DFT results

formula; space group; case; functional; result
Mg2Ba4AsO5; P1, triclinic; well-separated dopants; HISS; "calculated width of the largest electronic gap close to E_F 2.415 eV; calculated HOMO-LUMO energy gap ΔE_HL 2.415 eV"
Bi2SiO5; Cmc21; Ti substituting for Bi, 1 in 8; HSE06; "calculated width of the largest electronic gap close to E_F 2.361 eV; calculated HOMO-LUMO energy gap ΔE_HL 2.361 eV; net μ_spin per cell 1 μ_B; largest atomic spin magnetic moment 0.751 μ_B"
InAl7N8; Pm; Si substituting for N (site 5 of 8), 1 in 16; HSE06; "calculated width of the largest electronic gap close to E_F 1.254 eV; calculated HOMO-LUMO energy gap ΔE_HL 0.000 eV"
ThK4O4; C2/m, monoclinic; -; HSE06; "calculated width of the largest electronic gap close to E_F 2.588 eV; calculated HOMO-LUMO energy gap ΔE_HL 2.588 eV"